Computed values

Nb4N3 (space group No. 139), point defect Ni_N, most stable of the symmetry-inequivalent sites; RPBE on r²SCAN geometries (remark: not checked against measurements); defect formation energy of dissolved Ni, chemical potentials set by bulk Ni and N2 4.24 eV
Ta4N3 (space group No. 139), point defect Zn_Ta, NaCl-type lattice with ordered vacancies, most favourable of the nonequivalent sites; PBEsol on r²SCAN geometries (remark: not checked against measurements); solution energy of Zn relative to bulk Zn and bulk Ta 2.02 eV
trimolybdenum silicide (Mo3Si) (space group No. 223), point defect Mn_Mo, Δμi ≤ 0 and vacancy E_f ≥ 0 as the only bounds on the rich limits, no limits from other compounds; PBEsol on r²SCAN geometries (remark: not checked against measurements); Mn impurity formation energy in the Mo-rich limit, referenced to bulk Mn 0.53 eV; Mn impurity formation energy in the Si-rich limit, referenced to bulk Mn 0.03 eV
dinickel silicide (Ni2Si) (space group No. 62), P at a vacancy trap on the Ni sublattice, vacancy-trapped P, energetically preferred among inequivalent Ni sites, 8 Ni nearest neighbours, plus one Si atom transferred from its own site to an Ni site, vacancy creation counted, P source PH3 with H2 evolved, extracted Ni to the pure element; r²SCAN+rVV10 on rescaled r²SCAN geometries (remark: not checked against measurements); E_sol (no ZPE) 1.87 eV; heat of solution with the ZPE correction calculated in r2SCAN 1.69 eV
Ta atom inserted into amorphous Pd80Si20, initially placed in the largest voids and relaxed, averaged over sites; r2SCAN meta-GGA (remark: not checked against measurements; a learned potential made the glass); E_sol vs. bulk Ta -0.27 eV
nickel disilicide (NiSi2) (space group No. 225), C at a vacancy trap on the Ni sublattice, relative to the defect-free crystal, C adjacent to 4 Si, CH4 as C source and H2 as by-product, pure Ni as reservoir for the removed Ni; RPBE on rescaled r²SCAN geometries (remark: not checked against measurements); E_sol (no ZPE) 5.42 eV; heat of solution with the ZPE correction calculated in r2SCAN 4.88 eV
titanium(IV) carbide (TiC) (space group No. 225), point defect Be_Ti; r2SCAN meta-GGA (remark: not checked against measurements); solution energy of Be relative to bulk Be and bulk Ti 5.33 eV
Os (space group P63/mmc), Na on Os's site; PBEsol on r²SCAN geometries (remark: not checked against measurements); E_sol(Na) vs. bulk Na 3.85 eV
WC (space group P-6m2), Cd on W's site, rich limits set by the pure elements or spontaneous vacancies, ignoring other compounds; PBEsol on r²SCAN geometries (remark: not checked against measurements); Cd impurity formation energy in the W-rich limit, referenced to bulk Cd 6.11 eV; Cd impurity formation energy in the C-rich limit, referenced to bulk Cd 5.62 eV
tantalum(III) nitride (TaN) (space group No. 189), point defect Be_Ta, most stable of the symmetry-inequivalent sites, chemical-potential limits from the pure elements or the onset of spontaneous vacancies, other compounds neglected; RPBE on r²SCAN geometries (remark: not checked against measurements; may not be converged with the cell's size); Be impurity formation energy in the Ta-rich limit, referenced to bulk Be 1.79 eV; Be impurity formation energy in the N-rich limit, referenced to bulk Be -0.18 eV
Pd2Si (space group P-62m), Zr on Si's site, the lowest of the inequivalent sites, rich limits set by the pure elements or spontaneous vacancies, ignoring other compounds; optB86b-vdW on r²SCAN geometries (remark: not checked against measurements); Zr impurity formation energy in the Pd-rich limit, referenced to bulk Zr -1.52 eV; Zr impurity formation energy in the Si-rich limit, referenced to bulk Zr 0.50 eV
rhodium monosilicide (RhSi) (space group No. 62), point defect La_Rh, Δμi ≤ 0 and vacancy E_f ≥ 0 as the only bounds on the rich limits, no limits from other compounds; RPBE on r²SCAN geometries (remark: not checked against measurements); La impurity formation energy in the Rh-rich limit, referenced to bulk La 3.20 eV; La impurity formation energy in the Si-rich limit, referenced to bulk La 1.62 eV